Calculated properties

Crystal; Space group; System; Method; Result; measured
Sr2IrRhN2; Pmmm; -; PBEsol+DMFT; "largest long-lived d-shell local moment in the paramagnetic state 0.084 Bohr magnetons; largest instantaneous d-shell magnetic moment 1.181 Bohr magnetons; quasi-particle mass in units of the bare band mass 1.046"; -
rock-salt CdS; #225; uniaxial [001] strain of +4.5%, laterally clamped; TASK; theoretical minimum vertical band gap 2.915 eV; unstrained CdS (greenockite, P63mc): band gap = 2.4 eV
Ga3AlPBi3; #25; -; r²SCAN+rVV10; average DOS within approximately ±0.4 eV of the Fermi level 0.052 states/eV per atom; -
AlGaNSb; #26; -; DFT-PBEsol; theoretical bandgap 0.00 eV; -